{"compound": "fluorinated α-Al2O3(1-102), with 8.2 terminal F and 8.2 bridging F per nm²", "system": "recoil ejection of AlF from the surface, kick along the outward normal to the group AlF as a whole, which has 3 Al-O and 2 Al-F bonds to the surface and whose Al lies 1.57 Å below the highest atom, 1.22 nm² cell at 0 K, one trajectory after a recoil of 15.79 eV", "method": "r2SCAN molecular dynamics", "greatest force pulling the AlF back [eV/Å]": 4.56, "rise of the AlF at the greatest force [Å]": 1.32, "angle of its flight from the normal (as the AlF comes clear) [degrees]": 7, "kinetic energy of its lateral motion (as the AlF comes clear) [eV]": 0.06, "kinetic energy of its rotation and vibration (as the AlF comes clear) [eV]": 0.03, "kinetic energy of the slab (as the AlF comes clear) [eV]": 1.78}